Computed values

ZnK4Sb2(11-20) surface (space group R-3m), 11.9 Å film by HSE12 → electron affinity 2.1 eV
CaHI, sheet by DFT-HSE06 → electron affinity 2.3 eV